[hybrid DFT (HSE06)] GaAs, aluminum in an interstitial position, charge +1: distance from Al to As (the nearest As) = 2.42 Å, stretching force constant between Al and As (the nearest As) = 7.2 eV/Å², distance from Al to As (the 2nd to 4th nearest As) = 2.52 Å, stretching force constant between Al and As (the 2nd to 4th nearest As) = 4.8 eV/Å², distance from Al to Ga (the nearest Ga) = 2.62 Å, stretching force constant between Al and Ga (the nearest Ga) = 3.9 eV/Å²